First-principles data

r²SCAN+rVV10 predicts that a free-standing (001) film of 6 cation layers cut from polar orthorhombic (Pca21) HfO2 (polar axis c, 1×2 cell, with 2 × (OH⁻ added on the positive face and H⁺ added on the negative face), doped with 1 Ca for Hf and 1 O vacancy per 52 Å² cell, dopants in the middle layers) (remark: not checked against measurements; includes a lasting rearrangement of the host) has a d_min(Ca–V_O) of 4.16 Å and a mean bond-vector change far from the dopant atoms of 0.06 Å.